Simulation summary

HSE06 predicts that near-interfacial Cu_i defect in an a-Al₂O₃/a-InGa₃Zn₂O₈ stack (1.0 Å from interface 2 in a-InGa₃Zn₂O₈, bonded to 4 O for q = +3 and to 2 O for q = +1) (remark: one site in one model; the glass itself may hold the carrier; includes a wider rearrangement of the stack; the defect moves or rebonds away from this site; not converged with the cell's size; includes rebonding) has a vertical CTL (+3 → +2) referenced to the VBM of a-InGa₃Zn₂O₈ of 1.70 eV, a lattice relaxation energy following the vertical +3 → +2 transition of 1.30 eV and a ΔQ (+3/+2) of 10.8 amu^½ Å.